ferroelectric H<sub>2</sub>KO<sub>4</sub>P | DFT-r2SCAN | electron effective mass: 0.52 m_e